Ti5Te2S2 (C2/m, No. 12), (10-1)-oriented surface by learned potential, on a structure that it relaxed and DFT didn't → H adsorption energy from a machine-learned potential (structure relaxed with the same potential) 0.11 eV, S adsorption energy from a machine-learned potential (structure relaxed with the same potential) -1.36 eV, E_ads(H) − E_ads(S) (MLIP relaxation and energies) 1.47 eV
ZrCu2P2 (P-3m1), (0001) surface by learned potential, on a structure that it relaxed and DFT didn't → H adsorption energy from a machine-learned potential (structure relaxed with the same potential) 0.73 eV, E_ads(CH3) from MLIP relaxation 1.29 eV, adsorption energy difference E_ads(H) − E_ads(CH3) from MLIP relaxations -0.56 eV
Pt3B (Cm, No. 8), (001)-oriented surface by PET-MAD, on a structure that it relaxed and DFT didn't → H adsorption energy from a machine-learned potential (structure relaxed with the same potential) -0.49 eV, S adsorption energy from a machine-learned potential (structure relaxed with the same potential) -1.31 eV, E_ads(H) − E_ads(S) (MLIP relaxation and energies) 0.82 eV
Ni2Pd2Bi3Sb (Pmm2), (001) surface by learned potential, on a structure that it relaxed and DFT didn't → H adsorption energy from a machine-learned potential (structure relaxed with the same potential) -0.33 eV, O adsorption energy from a machine-learned potential (structure relaxed with the same potential) 1.04 eV, E_ads(H) − E_ads(O) (MLIP relaxation and energies) -1.37 eV